First-principles data

ZnO, chromium at the zinc position, charge +2, spin 1, about C3v symmetry, nucleus: Zn with 4 O at 1.94 to 2.11 Å, 3.27 Å from the atom with the most spin, mean of 9 alike by PBEsol on HSE06 geometries -> ⁶⁷Zn electric quadrupole coupling e²qQ/h 23.4 MHz, site spin magnetisation (Voronoi-cell integration) 0.005 electrons